Simulation summary

Compound  Space group  Case  Functional  Result
GaInAg2O4  R-3m  -  r2SCAN  density 7.23 g/cm³; energy above competing phases 49 meV/atom; cohesive energy 4.08 eV/atom
MoLaN3  C2/c  -  r2SCAN  lattice thermal conductivity along a at 300 K by the Boltzmann equation in r2SCAN 3.11 W/(m K); lattice thermal conductivity along b at 300 K by the Boltzmann equation in r2SCAN 2.76 W/(m K); lattice thermal conductivity along c at 300 K by the Boltzmann equation in r2SCAN 4.59 W/(m K); free path beyond which half of the heat is carried at 300 K by the Boltzmann equation in r2SCAN 16.0 nm; mean lattice thermal conductivity with one isotope of each element at 300 K by the Boltzmann equation in r2SCAN 3.59 W/(m K); share of the heat-carrying phonons' scattering that is by four-phonon collisions at 300 K by the Boltzmann equation in r2SCAN 5.0 %
Ga2CuSc3  P-3m1  -  isotropic Eliashberg theory in r²SCAN  superconducting temperature by isotropic Eliashberg theory 0.1 K
Zn2MgAs2  P-3m1  (0001) facet  r²SCAN+rVV10  surface energy 0.71 J/m2
Cd2ZrO4  C2/m  -  HSE06  calculated band gap 3.40 eV
SnPb2SrTe4  R-3m  temperature: 300  r²SCAN+rVV10  lattice thermal conductivity in its best direction at 300 K by the Boltzmann equation in r2SCAN 0.91 W/(m K); mean lattice thermal conductivity with one isotope of each element at 300 K by the Boltzmann equation in r2SCAN 0.88 W/(m K); share of the heat-carrying phonons' scattering that is by four-phonon collisions at 300 K by the Boltzmann equation in r2SCAN 16.0 %; free path beyond which half of the heat is carried at 300 K by the Boltzmann equation in r2SCAN 8.1 nm; lattice thermal conductivity along a at 300 K by the Boltzmann equation in r2SCAN 0.91 W/(m K); lattice thermal conductivity along b at 300 K by the Boltzmann equation in r2SCAN 0.91 W/(m K)
Cs2RbAg3P2  R-3m  -  r²SCAN+rVV10  net moment 0.00 μB/atom
Zr3ScN4  Pm-3m  -  r2SCAN  spread of the superconducting gap over the Fermi surface in r2SCAN, with any correction for spin-orbit coupling 58 %; London penetration depth without defects in r2SCAN, with any correction for spin-orbit coupling 32 nm; coherence length without defects in r2SCAN, with any correction for spin-orbit coupling 150 nm; product of λ and the phonons' mean square energy in r2SCAN, with any correction for spin-orbit coupling 1085 meV²; logarithmic mean energy of the phonons that couple 34.7 meV